{"formula": "zinc-blende GaAs", "sg": "F-43m", "case": "W on Ga's site, charge 0, spin 1/2, about D2d symmetry, nucleus: As with 4 Ga at 2.45 to 2.46 Å, 6.17 Å from the atom with the most spin, mean of 4 alike", "xc": "PBEsol on HSE06 geometries", "remark": "the ground state is unsure", "quadrupole coupling eQVzz/h of ⁷⁵As [MHz]": 7.04, "net spin on the atom (in its Voronoi cell) [electrons]": 0.006}